First-principles data

r2SCAN50 gives Na5LiO6 (space group R32) a theoretical band-gap energy of 7.40 eV.
optB86b-vdW gives neutral S on the Te site (next to 1 S, 3 Sb and 2 Te) in InSb3S2Te4 (space group P1, No. 1) (relative to the pure elements, supercell of 30 atoms) (remark: doubtful: it includes the strain energy of another functional's geometry) an energy of formation of -0.23 eV.
PBEsol gives substitutional Mo on the Si site in SiC2N4 (space group Pn-3m, No. 224) (1 of 8 replaced) a total spin magnetic moment of the cell of 2 μ_B and a maximum spin magnetic moment on a single atom of 0.800 μ_B.
HISS gives a (010)-oriented surface of MnP-type vanadium monosulfide (t_film = 7.9 Å) (remark: doubtful: this k-mesh is coarse for a metal) a vacuum work function of 4.27 eV.
r²SCAN gives a (010)-oriented surface of CaMg2S3 (space group Immm, No. 71) (t_film = 13.5 Å) a theoretical band-gap energy of 3.72 eV.
PET-OMAD-S (machine-learned potential) gives TaSi6C7 (space group R3m, No. 160) an arithmetic mean of the Voigt and Reuss shear moduli of 106.8 GPa, a Young's modulus (Voigt–Reuss–Hill average) of 273.7 GPa, a C11 of 427.1 GPa, a C12 of 99.07 GPa, a C13 of 90.34 GPa and a C33 of 470.8 GPa.
GW (G0W0@PBEsol) predicts that substitutional Tl on the In site in Cs2InCl5 (space group I4mm, No. 107) (1 of 4 replaced) has a theoretical widest gap in the density of states around EF of 5.037 eV and a theoretical HOMO-LUMO gap of 5.037 eV.
HSE06 gives substitutional Cu on the Ag site (site 1 of 3) in Pt3Ag5 (space group R-3m, No. 166) (1 of 20 replaced) a density of states within about 0.4 eV of the Fermi energy of 0.299 states/eV per atom.
PBEsol gives a neutral Sb interstitial in La2Pd4BiSb3 (space group P-4m2) (30-atom cell) a density of states within about 0.4 eV of the Fermi energy of 0.435 states/eV per atom.
SevenNet-0 (machine-learned potential) gives TaTiCo5Ru (space group Pmm2, No. 25) a heat of formation of -0.25 eV/atom.
r2SCAN+rVV10 predicts that substitutional Ag on the In site (site 1 of 2) in CrAu12In3 (space group P4/mmm, No. 123) (1 of 6 replaced) (remark: doubtful: it includes the strain energy of another functional's geometry) has a ΔE_sub of 0.15 eV.
PBEsol predicts that a (100) film of LaCoNiP2 (about 8 Å thick, with Sc for the outermost La) has a mean distance to the closest neighbouring atom of 2.318 angstrom, a z_max − z_min of the atomic positions of 5.981 angstrom and a minimum distance d_min from a substitution site to any atom in the rest of the slab of 2.770 angstrom.
r²SCAN gives the neutral Mg self-interstitial in MgCu2SiS2Se2 (space group C2, No. 5) (relative to the pure elements, supercell of 32 atoms) an energy of formation of 1.26 eV.
SevenNet-l3i5 (machine-learned potential) gives Ta4ZnGaC2 (space group P-6m2, No. 187) an arithmetic mean of the Voigt and Reuss shear moduli of 80.79 GPa, a Young's modulus (Voigt–Reuss–Hill average) of 212.7 GPa, a C11 of 265.0 GPa, a C12 of 129.2 GPa, a C13 of 156.8 GPa and a C33 of 342.9 GPa.
HSE06 predicts that substitutional Cu on the Ir site in W3Mo3RuIr (space group R3, No. 146) (1 of 4 replaced) has a density of states within about 0.4 eV of the Fermi energy of 0.746 states/eV per atom.
r²SCAN predicts that substitutional C on the P site (5-fold site) in beta-tungsten diphosphide (4.17% C doping) has an a-axis lattice constant of 3.174 angstrom, a cell length b of 11.11 angstrom, a c of 4.956 angstrom, a mean shortest interatomic distance from the doping site of 1.879 angstrom and a relative change in volume per atom of -1.569 %.